Calculated properties

HfO2 [Pca21], F on O's site next to Zr on Hf's site, charge 0, spin 1/2, on the O site with 3 Hf at a mean 2.10 Å, about C1 symmetry, nucleus: Hf with 7 O at 2.04 to 2.26 Å, 3.48 Å from the atom with the most spin by DFT-HSE06 (remark: hardly checked against measurements for such a metal; the electron may be partly the host's own; the isotropic part lacks core polarization) => principal ¹⁷⁷Hf hyperfine value (smallest in size) 7.59 MHz, principal ¹⁷⁷Hf hyperfine value (middle in size) 8.28 MHz, principal ¹⁷⁷Hf hyperfine value (largest in size) 8.35 MHz